* FeAgLi₄Cl₈ in C2/m: r2SCAN+U formation energy per atom -1.5 eV atom⁻¹
* YNi4Be in P6/mmm: GGA-PBEsol magnetic moment per atom 0.0 μB per atom
* UThN₂ in R3̄m: GGA-PBE crystal density 13.10 g/cm3, formation energy with respect to competing phases 20 meV/atom, cohesive energy per atom 7.17 eV atom⁻¹, electronic DOS g(EF) 1.15 per eV per atom
* SrLi₄N₂ in I4₁/amd: HSE atomic volume 14 Å³/atom